formula; space group; case; method; result
Bi2SbSe3; P-3m1; -; r²SCAN+rVV10; enthalpy of formation -0.36 eV per atom
tungstenite (tungsten(IV) sulfide); P63/mmc; F substituting for S; HSE; "ZPL energy for electron capture by the +1 charge state 0.93 eV; dFC (electron capture, initial charge state +1) 0.50 eV; average vibrational quantum for electron capture by a centre of charge +1 26 meV; Huang–Rhys factor S (lower bound, electron capture, q = +1) 19.6; classical barrier for nonradiative electron capture in the +1 charge state 0.09 eV; peak emission energy Eem for electron capture at charge +1 (if radiative) 0.42 eV"
Sr2YSbO6; P21/c; -; r²SCAN with HSE06 band edges; Fermi-level limit for hole doping measured upward from the top of the valence band 0.99 eV
YBS3O12; C2/c; native Y interstitial; HSE; "(3+/+) CTL above the VBM 2.92 eV; (3+/+) CTL below the CBM 4.65 eV; (2−/3−) CTL above the VBM 6.96 eV; (2−/3−) CTL below the CBM 0.60 eV"